[LAK on r²SCAN geometries] non-crystalline InGaZnO₄ formed by cooling at 270 kelvin per picosecond, Zn atom (bonded to 4 O; 2.63 Å from the defect) at an O vacancy holding one H (charge +1; as H on metal; the missing O was bonded to 1 In, 1 Ga and 2 Zn; nearest metals Ga at 1.9 Å, Zn at 2.0 Å, In at 2.1 Å, Zn at 2.6 Å and Ga at 3.5 Å) (remark: such values missed their lab check; a learned potential made the glass): ⁶⁷Zn quadrupole coupling C_Q (eQV_zz/h) = 29.6 MHz